compound & case & method & remark & enthalpy of reaction at 298 K [eV] \\
\hline
reaction IrCl(CO)3(g) + Al(CH3)3(g) + 1/2 H2(g) → Ir(s) + Al(CH3)2Cl(g) + 3 CO(g) + CH4(g) & - & CCSD(T) with measured sublimation enthalpies & - & -0.51 \\
the reaction Ru(PhEt)(chd)(g) + 4 N2H4(g) → Ru(s) + C6H6(g) + 8 HCN(g) + 10 H2(g) & PhEt: ethylbenzene, chd: 1,3-cyclohexadiene & ωB97M(2) with measured sublimation enthalpies & the same calculation in ωB97M-V missed its lab check & 6.62 \\
reaction 1/3 [MoF5]3(g) + 5 HCOOH(g) → Mo(s) + 5 CO2(g) + 5/2 H2(g) + 5 HF(g) & - & ωB97M(2) with measured sublimation enthalpies & the same calculation in ωB97M-V missed its lab check & -0.29 \\
reaction Rh(acac)(CO)2(g) + 21/2 O3(g) → Rh(s) + 4 CO2(g) + 3 CO(g) + 21/2 O2(g) + 7/2 H2O(g) & acac: acetylacetonate & ωB97M-V with measured sublimation enthalpies & this method missed its lab check & -41.51 \\
the reaction PtCl2(CO)2(g) + 3 SiH2Cl2(g) → PtSi(s) + 2 SiCl4(g) + 2 CO(g) + 3 H2(g) & - & ωB97M(2) with measured sublimation enthalpies and rev-vdW-DF2's formation energy of the solid & the same calculation in ωB97M-V missed its lab check & -2.68 \\
the reaction Ni(dmap)2(g) + 2 SiH3CH3(g) → NiSi2(s) + 2 CH3CHCHN(CH3)CH3(g) + 2 CO(g) + 7 H2(g) & dmap: 1-dimethylamino-2-propoxide & ωB97M(2) with measured sublimation enthalpies and rev-vdW-DF2's formation energy of the solid & the same calculation in ωB97M-V missed its lab check & 3.59 \\
reaction TiCpCl3(g) + 3 AlH3(N(CH3)3)(g) → TiAl(s) + AlCp(g) + AlCl3(g) + 3 N(CH3)3(g) + 9/2 H2(g) & - & ωB97M(2) with measured sublimation enthalpies and rev-vdW-DF2's formation energy of the solid & the same calculation in ωB97M-V missed its lab check & 1.64 \\
reaction Ni(tmeda)Cl2(g) + 2 SiH4(g) → NiSi(s) + tmeda(g) + SiCl2(g) + 4 H2(g) & tmeda: tetramethylethylenediamine & CCSD(T) with measured sublimation enthalpies and rev-vdW-DF2's formation energy of the solid & - & 0.15 \\